## monoclinic YSc2InN4 (Cm), ε_[100] = +1.5%, uniaxial
DFT-PBEsol results
remark: doubtful
m_e*: 0.40 m₀

## spinel CdGa2O4 (Fd-3m)
DFT-PBE results
m_e*: 0.18 m₀

## trigonal In5YN6 (P31m)
DFT (LDA) results
m_e*: 0.09 m₀

## tetragonal CuInGeS4 (I-4)
DFT (LDA) results
m_e*: 0.19 m₀

## Cd3SeTe2 (Cm), +1% uniaxial strain along [001]
DFT-PBE results
m_e*: 0.06 m₀

## HfZrGe2O8 (Pmmm), +2% biaxial strain in the (001) plane
DFT-r2SCAN results
m_e*: 0.26 m₀

## orthorhombic Ba2BiTaO6 (Pmm2), fixed Pb2BiTaO6 cell
rev-vdW-DF2 results
m_e*: 0.97 m₀

## HfSi2N4 (R3m), -3% biaxial strain in the (11-20) plane, other dimensions held
GFN1-xTB (tight binding) results
m_e*: 2.33 m₀

## La2PbZrO6 (R-3)
PBE+U results
m_e*: 1.85 m₀

## trigonal CdHgBeTe3 (P3m1), uniaxial [1-100] strain of +1.5%, laterally clamped
DFT-PBE results
m_e*: 0.05 m₀

## monoclinic ordered CdSe0.25Te0.75 (Cm), biaxially strained by +2.4% in the (100) plane
DFT-PBE results
m_e*: 0.05 m₀

## tetragonal Na2TaNbO6 (P4/mmm), under +1.12% shear between [001] and [100]
DFT-PBE results
remark: doubtful
m_e*: 0.40 m₀

## ScNbO4 (P-4m2)
rev-vdW-DF2 results
remark: doubtful
m_e*: 0.63 m₀

## Al4P2AsSb (Pmm2), at 6 GPa
DFT (LDA) results
remark: doubtful: the gap is so narrow that the bands may be inverted
m_e*: 0.26 m₀

## orthorhombic SnTeO4 (Cmmm)
DFT-PBE results
m_e*: 0.44 m₀

## GeSi2N4 (P21/m)
DFT (LDA) results
m_e*: 0.50 m₀